DFT results

[DFT-PBEsol] YAlN2 in P3m1: elastic tensor component C13 = 117.2 GPa, elastic tensor component C33 = 198.7 GPa, elastic tensor component C44 = 29.85 GPa, νH = 0.368, polycrystalline longitudinal sound velocity = 6.739 km/s, isotropic aggregate VS = 3.082 km/s
[PBE+D4] tetragonal Al4Sb3Bi in P-4m2: elastic tensor component C13 = 37.96 GPa, elastic tensor component C33 = 76.86 GPa, elastic tensor component C44 = 37.01 GPa, νH = 0.262, polycrystalline longitudinal sound velocity = 4.371 km/s, isotropic aggregate VS = 2.484 km/s